DFT results

| Crystal | System | Functional | Remark | Result |
|---|---|---|---|---|
| amorphous In-Zn oxide (In:Zn = 1:2) | Zn atom (bonded to 4 O at 1.96 to 2.06 Å), defect-free, quenched sample 3 | LAK on r2SCAN geometries | such values missed their lab check; a learned potential made the glass; the sign means little, as η is near 1 | ⁶⁷Zn quadrupolar coupling constant C_Q 11.8 MHz |
| amorphous Ga-Zn-O with Ga:Zn = 1:5 | Zn atom (with a share of the trapped electrons; neighbours O at 1.91, 1.97 and 2.25 Å; nearest metal Zn at 2.49 Å; 4.9 Å from the defect) at interstitial H (charge -1; as a hydroxyl; nearest metals Zn at 2.5 Å, Zn at 2.5 Å, Zn at 2.8 Å, Zn at 2.9 Å and Ga at 3.0 Å) | LAK on r2SCAN geometries | such values missed their lab check; a learned potential made the glass; metals trap two of the electrons, and in HSE06 such forms are almost never as stable as charge +1; includes a lasting rearrangement of the glass | ⁶⁷Zn quadrupolar coupling constant C_Q 32.5 MHz; electric field gradient asymmetry parameter 0.25 |
| amorphous In-Zn-O with In:Zn = 1:3 | Zn atom (bonded to 4 O; 3.70 Å from the defect) at interstitial H (charge +1; as a hydroxyl; nearest metals Zn at 2.3 Å, In at 2.5 Å, In at 2.5 Å, In at 2.7 Å and In at 2.8 Å) | DFT (r2SCAN) | such values missed their lab check; a learned potential made the glass | ⁶⁷Zn quadrupolar coupling constant C_Q 36.0 MHz; electric field gradient asymmetry parameter 0.74 |
| amorphous Ga-Zn-O with Ga:Zn = 1:1 | Zn atom (bonded to 4 O; 3.79 Å from the defect) at interstitial H (charge +1; as a hydroxyl; nearest metals Ga at 2.4 Å, Zn at 2.4 Å, Ga at 2.7 Å, Ga at 2.7 Å and Zn at 2.9 Å) | HSE06 on r2SCAN geometries | such values missed their lab check; a learned potential made the glass; includes a lasting rearrangement of the glass | ⁶⁷Zn quadrupolar coupling constant C_Q 22.1 MHz |
| In-Ga-Zn oxide (amorphous, 1:3:6 metal atomic ratio) | Zn atom (bonded to 4 O; 2.66 Å from the defect) at an O vacancy holding two H (charge +2; as one H on metal and a hydroxyl; the missing O was bonded to 3 In and 1 Zn; nearest metals In at 2.2 Å, In at 2.4 Å, Zn at 2.5 Å, In at 3.1 Å and In at 3.2 Å) | LAK on r2SCAN geometries | such values missed their lab check; a learned potential made the glass | ⁶⁷Zn quadrupolar coupling constant C_Q -13.6 MHz |
| amorphous Ga-Zn oxide (Ga:Zn = 1:2) | Zn atom (bonded to 4 O; 3.94 Å from the defect) at interstitial H (charge -1; as H on metal; nearest metals Zn at 1.7 Å, Zn at 1.8 Å, Zn at 1.9 Å, Zn at 2.6 Å and Zn at 3.3 Å) | DFT (r2SCAN) | such values missed their lab check; a learned potential made the glass; usually not the lowest form at this charge | ⁶⁷Zn quadrupolar coupling constant C_Q 26.5 MHz; electric field gradient asymmetry parameter 0.15 |
| amorphous In-Zn oxide (In:Zn = 1:5) | Zn atom (bonded to 4 O; 3.21 Å from the defect) at an O vacancy (charge +2; the missing O was bonded to 4 Zn; nearest metals Zn at 2.1 Å, Zn at 2.4 Å, Zn at 2.5 Å, Zn at 3.1 Å and Zn at 3.2 Å) | HSE06 on r2SCAN geometries | such values missed their lab check; a learned potential made the glass; includes a lasting rearrangement of the glass | ⁶⁷Zn quadrupolar coupling constant C_Q 24.5 MHz |
| amorphous In-Zn oxide (In:Zn = 1:1) | Zn atom (bonded to 4 O; 2.86 Å from the defect) at interstitial H (charge +1; as a hydroxyl; nearest metals Zn at 2.5 Å, Zn at 2.5 Å, In at 2.6 Å, Zn at 2.9 Å and Zn at 2.9 Å) | LAK on r2SCAN geometries | such values missed their lab check; a learned potential made the glass | ⁶⁷Zn quadrupolar coupling constant C_Q 27.3 MHz |
| amorphous In-Ga-Zn oxide (In:Ga:Zn = 1:1:2) | Zn atom (bonded to 4 O; 2.92 Å from the defect) at interstitial H (charge +1; as a hydroxyl; nearest metals In at 2.7 Å, In at 2.8 Å, Zn at 2.9 Å, Zn at 2.9 Å and Ga at 3.1 Å) | LAK on r2SCAN geometries | such values missed their lab check; a learned potential made the glass | ⁶⁷Zn quadrupolar coupling constant C_Q -26.8 MHz |